Calculations on Al2SeS in P3m1 (+1.6% biaxial strain in the (0001) plane) with DFT (LDA) yield a calculated smallest valence-to-conduction band gap at the same k-point of 1.960 eV.
With HSE06@PBE, we obtain for NbTa2AsO10 in Amm2, No. 38 a calculated smallest valence-to-conduction band gap at the same k-point of 5.063 eV.
With PBEsol+D3(BJ), we obtain for ordered Cd0.8Hg0.2S in P3m1, No. 156 (+1.6% uniaxial strain along [0001], other dimensions held) a calculated smallest valence-to-conduction band gap at the same k-point of 0.666 eV.
With DFT (LDA), we obtain for ordered TlI0.5Br0.5 in P4/mmm, No. 123 a calculated smallest valence-to-conduction band gap at the same k-point of 1.093 eV.